Calculated properties

Y2N in R-3m, (11-20) surface, 8.7 Å film
functional: r²SCAN
calculated band gap: 0.00 eV